First-principles data

crystal & space group & case & functional & remark & result \\
\hline
substitutional nitrogen impurity (N_O) in low-density (5.53 g cm⁻³) amorphous InGaZnO$_{4}$ & - & charge 0, with N bonded to Ga at 2.01 Å, In at 2.23 Å, In at 2.30 Å, In at 2.48 Å, In at 2.54 Å & r²SCAN & a learned potential made the glass & Bader charge of that N -1.29 e \\
4H-SiC & - & substitutional copper on the silicon site, 4H polytype, charge -2, spin 1/2, on the hexagonal site of Si, about Cs symmetry, nucleus: Cu with 4 C at 2.01 to 2.05 Å, part of the defect and with the most spin & HSE & transition-metal guests' couplings missed their lab check; much of the isotropic part may be the PAW potential's error; the orbital term is left out, and may be large & A$_{iso}$(⁶³Cu) -144 MHz \\
Pt(MeCp)Me3 adsorbed on a free monolayer of MoS2 & - & coverage 0.72 per nm², intact & HSE06-D3//r2SCAN+rVV10 & not checked against measurements & adsorption energy (negative if bound) -0.85 eV \\
AlEt3 adsorbed on Ru(0001), with a full layer of H in fcc hollows & - & coverage 0.99 per nm², intact & r2SCAN+rVV10 & - & net QTAIM charge of the adsorbate -0.01 e; Φ(with adsorbate) − Φ(without adsorbate) -0.03 eV \\
clean TiN(100) & - & TiCl4 adsorbed on a full inhibitor layer of acetylacetone (enol) (bound by Hacac → C5H7O2* + ½ H2; 3.4 per nm²), less one molecule per cell,, 1.78 nm² supercell & transition-state theory on optB88-vdW//r2SCAN+rVV10 & not checked against measurements; it binds more strongly between the inhibitors; the adsorbed precursor is ionized, so this holds only at about one per cell; with estimated vibrations & Arrhenius activation energy of molecular desorption at 250 °C 0.85 eV; log10 of the molecular desorption rate constant in s⁻¹ at 150 °C 6.1; log10 of the molecular desorption rate constant in s⁻¹ at 250 °C 8.0; log10 of the molecular desorption rate constant in s⁻¹ at 350 °C 9.3 \\
an O vacancy with added 2 F near the interface of amorphous HfO2 on amorphous InGa3Zn2O8 & - & 0.1 Å into the amorphous HfO2 from interface 2 & HSE & one site in one model; includes a wider rearrangement of the stack; this method missed its lab check & Fermi level above the amorphous InGa$_{3}$Zn$_{2}$O$_{8}$ VBM at which charge states +2 and 0 have equal formation energy 1.16 eV \\
S vacancy with added 2 F near the interface of amorphous SiO2 on monolayer MoS2 & - & 1.5 Å inside the MoS$_{2}$ monolayer, measured from interface 1 & HSE06+D3(BJ) & one site in one model; the defect moves or rebonds away from this site; includes a wider rearrangement of the stack; not checked against measurements & passivation reaction energy (negative if exothermic) exchanging atoms with F2 molecules (Fermi level at mid-gap of monolayer MoS2) -5.59 eV; passivation reaction energy (negative if exothermic) from 2 HF, releasing H2 (Fermi level at mid-gap of monolayer MoS2) 0.22 eV \\
F-terminated bixbyite In$_{2}$O$_{3}$(111) (3.4 F nm⁻²) & - & reaction In(hfac)* + F* + Hhfac(g) → In(hfac)2* + HF(g) at a top In atom (originally bonded to 3 O and 3 F), 1.78 nm² surface cell & r2SCAN+rVV10 & not checked against measurements; a state may be metastable & reaction energy ΔE for taking up the ligand 0.24 eV \\
MgAl$_{2}$O$_{4}$ spinel & - & substitutional carbon on the aluminum site & DD-RSH-CAM & - & C–O nearest-neighbour bond length for charge +1 1.26 Å; C dopant offset from the lattice site at q = +1 1.10 Å; C–O nearest-neighbour bond length for charge 0 1.35 Å; C dopant offset from the lattice site at q = 0 0.76 Å; C–O nearest-neighbour bond length for charge -1 1.27 Å; C dopant offset from the lattice site at q = -1 1.48 Å \\
*Mo(C$_{2}$H$_{5}$)F$_{3}$ → *Mo(C$_{2}$H$_{5}$)F$_{2}$ + *F over Mo(110) & - & - & rev-vdW-DF2 & this method missed its lab check; the saddle has no imaginary mode on a rigid slab & barrier height from the adsorbed reactant to the transition state 0.45 eV \\
an isolated pair of neutral Si and Ni atoms & - & lowest electronic state found, the interaction energy over the bare nuclei's repulsion & scalar-relativistic r2SCAN & not checked against measurements & Coulomb screening factor for atoms 0.5 Å apart 0.0680; Coulomb screening factor for atoms 0.6 Å apart 0.0470; Coulomb screening factor for atoms 0.7 Å apart 0.0324; Coulomb screening factor for atoms 0.8 Å apart 0.0213; Coulomb screening factor for atoms 0.9 Å apart 0.0138; Coulomb screening factor for atoms 1 Å apart 0.00901 \\
zinc-blende InP & F-43m & P on In's site, in its lowest form at each charge & DD-r2SCAN & - & (1+/0) CTL above the VBM 1.08 eV; ∂(ε(+1/0) − E$_{VBM}$)/∂P -11 meV/GPa; pressure coefficient of the depth of the (+1/0) charge transition level below the conduction band edge 99 meV/GPa \\
the aqueous cleavage of the B-F bond of [B(OH)2F-F]⁻ by OH⁻ & - & 3 further explicit waters, etchant at 1 mol/L, dissociative path & LC-ωPBE-D3(BJ)/SMD//B3LYP-D4 & this method missed its lab check; continuum solvation is poor at so high a charge & activation free energy at 25 °C (largest rise from the reactants or any earlier minimum) 86.3 kJ mol⁻¹; log10 of the Eyring rate constant per bond (s⁻¹) at 25 °C and 1 M etchant -2.3 \\
a free-standing (001) film of 12 cation layers cut from polar orthorhombic (Pca21) ZrO2 & - & polar axis c, 1×2 cell, with 1 × (O²⁻ added on the positive face and O²⁻ taken off on the negative face) per 53 Å² cell & r2SCAN+rVV10 & the same calculation in HSE06 missed its lab check; the k-mesh can miss a band edge & bulk-referenced ionization potential of the positively polarized surface 7.44 eV; ionisation energy from the bulk band edge (polarisation's negative face) 7.66 eV \\
the reaction Rh(acac)(CO)2* → Rh(CH3C(O)CHC(CH2)O)(CO)2* + H* on Rh(111) precovered with 10.2 Si per nm² & - & 1.57 nm² cell, acac: acetylacetonate & harmonic transition-state theory on r2SCAN+rVV10//rev-vdW-DF2 & the same calculation in rev-vdW-DF2 missed its lab check on clean surfaces' barriers; the slab's lower magnetic state isn't used; may be too fast, as any rise to the separated fragments isn't counted & log10(k$_{f}$/s⁻¹) at 200 °C 2.8; log10(k$_{f}$/s⁻¹) at 300 °C 4.5; log10(k$_{f}$/s⁻¹) at 400 °C 5.7; log10 of the reactive uptake coefficient per gas-surface collision at T = 300 °C 0.0 \\
gas-phase dissociative ionization e⁻ + SrMe → Sr + CH3⁺ + 2 e⁻ & - & - & ωB97M-V//ωB97X-D3(BJ) & not checked against measurements & thermochemical threshold at 0 K 11.07 eV \\
amorphous In-Ga-Zn oxide (In:Ga:Zn = 1:2:1) & - & O atom (of a hydroxyl; neighbours In at 2.12 Å (which has 6 O), In at 2.31 Å (6 O); H at 0.967 Å; 0.97 Å from the defect) at interstitial H (charge +1; as a hydroxyl; nearest metals In at 2.7 Å, Ga at 2.9 Å, In at 2.9 Å, Ga at 3.2 Å and Ga at 3.3 Å), 1 eV broadening, energy scale calibrated to ZnO's measured peak & LAK with a full core hole on r2SCAN geometries & not checked against measurements; a learned potential made the glass; includes a lasting rearrangement of the glass & O K-edge XAS peak cross-section (1st of 2 peaks) 1.36 Mb; O K-edge absorption cross section at the 2nd of 2 peaks 0.58 Mb \\
ferroelectric Pca2_1 Hf$_{0.5}$Zr$_{0.5}$O$_{2}$(111) film sandwiched between Ru(0001) electrodes under short-circuit conditions & - & single-domain ordered-alloy slab with 6 cation planes, hexagonal close-packed ruthenium strained to match it, abrupt contacts, P = 0 for cubic fluorite, oxygen excess of 1/4 per outermost cation at the top contact, P directed toward it & r2SCAN+rVV10 & not checked against measurements; includes any change in the interface's reconstruction & relative formation energy ΔE$_{f}$ (stoichiometric interface as zero, O$_{2}$ reservoir at 0 K, uncorrected) -3.43 eV per O added \\
2H-WSe$_{2}$ & - & interstitial phosphorus & DD-RSH-CAM & a lower state may be missing; this method missed its lab check & (0/1−) CTL above the VBM 0.41 eV; (0/1−) CTL below the CBM 1.10 eV \\
aqueous [Bi(C2H3N3)(OH)(H2O)6]²⁺ & - & dodecahedral, singlet, ligand bound by 1 ring N, protonated at ring N; ligand, in any protonation state: 1,2,4-triazole & ωB97M-V/SMD//B3LYP-D4 with 12 explicit outer waters & - & total IAO charge on the outer water molecules 0.33 e \\
insertion CrO$_{2}$Cl$_{2}$(g) + SiH$_{2}$(g) → CrO$_{2}$(SiH$_{2}$Cl)Cl(g) & - & - & r2SCAN-D4 on a saddle from the learned potential OrbMol-v2 & not checked against measurements; DFT didn't confirm this saddle & saddle-point electronic energy relative to the reactant asymptote on the singlet PES (step 1 of 2) -96.2 kJ mol⁻¹; saddle-point electronic energy relative to the reactant asymptote on the singlet PES (step 2 of 2) -212.1 kJ mol⁻¹ \\
a-InGaZnO (In:Ga:Zn = 4:2:3) & - & O atom (neighbours Ga at 1.87 Å (which has 4 O), In at 2.13 Å (6 O), In at 2.16 Å (5 O)), quenched structure 6, no defects & r²SCAN & not checked against measurements; a learned potential made the glass & initial-state chemical shift of the O 1s binding energy from its mean in the defect-free film -0.01 eV \\
a-InGaZnO (In:Ga:Zn = 5:1:3) & - & In atom (neighbours O at 2.08, 2.15, 2.16, 2.18 and 2.19 Å; nearest metal Zn at 3.16 Å; 5.02 Å from the defect) at an O vacancy (charge +1; the missing O was bonded to 2 In, 1 Ga and 1 Zn; nearest metals In at 2.1 Å, Zn at 2.3 Å, In at 2.6 Å, In at 3.2 Å and Ga at 3.2 Å) & LAK on r2SCAN geometries & a learned potential made the glass; it may ionize in a larger cell; this form is never the stable one in HSE06 & atomic s spin population ρ$_{s}$ in the PAW sphere 0.005 electrons; p component of the local spin magnetization in the PAW sphere 0.000 electrons; d-orbital spin population in the atom's PAW sphere 0.000 electrons \\
TaN & P-6m2 & free-standing 2.16 nm thick (0001) film, 15 atomic layers, both faces Ta-terminated, 300 K, current along [1-100] & RPBE on rescaled r2SCAN geometries & not checked against measurements; functionals differ widely on its moments & ballistic conductance normalised to width 9.11 G₀/nm; conductance per unit cross-section in the ballistic limit 0.323 ×10¹⁵ S/m²; Sharvin conductance per unit area relative to the bulk value 7.82; fraction of bulk conductivity at the same constant scattering time 6.82 \\